[HSE06-D3(BJ)//r2SCAN+rVV10] Si(110), with one H on each top Si atom, reaction Si-H* + SiHCl3 → Si-Cl* + SiH2Cl2, 1.25 nm² cell (remark: r2SCAN+rVV10 missed its lab check on barriers): barrier height measured from the adsorbed state = 1.87 eV, apparent activation energy relative to the separated reactants = 1.47 eV
[RPBE//r2SCAN+rVV10] amorphous SiO2 with 4.1 OH per nm², etch step (*O)3Si(OH) + H2O(g) + H2O(g) → (*O)2Si(OH)2 + *OH + H2O(g) (H2O breaking the Si-O back bond, with a second H2O as the proton's relay), at a site where one Si atom starts bonded to O at 1.59, O at 1.61, O at 1.64, O at 1.65 Å, 1.45 nm² cell (remark: r2SCAN+rVV10 missed its lab check on barriers; a higher saddle may lie on the way; one patch of a glass that a learned potential made; one site of one small amorphous model; the surface is metastable, as it has a lower form): barrier height measured from the adsorbed state = 1.77 eV, ETS relative to the separated reactants = 0.98 eV, reverse barrier from the adsorbed products = 2.07 eV